Compound & Space group & Case & Method & Result \\
\hline
RuNiCuGa & F-43m, No. 216 & - & r²SCAN & mean density of states in a window of roughly ±0.2 eV centred on EF 0.962 states/eV per atom; avg. Fermi velocity vF 3.059 10⁵ m/s; direction-averaged ωp 5.054 eV; direction-averaged ρλ 7.050 10⁻¹⁶ Ω m² \\
NbIr & P4/mmm & +1.6% biaxial strain in the (110) plane & PBEsol & mean density of states in a window of roughly ±0.2 eV centred on EF 0.846 states/eV per atom; avg. Fermi velocity vF 6.097 10⁵ m/s; energy difference ΔE with respect to the unstrained lattice 7.051 meV per atom; average in-plane stress (tensile positive) 4.247 GPa \\
LaPdGe2Si & I4mm, No. 107 & +1% isotropic strain within the (100) plane & MS2 & mean density of states in a window of roughly ±0.2 eV centred on EF 0.256 states/eV per atom \\
Ga2NSb & Pmc21, No. 26 & P = 2 GPa & r²SCAN & mean density of states in a window of roughly ±0.2 eV centred on EF 0.169 states/eV per atom \\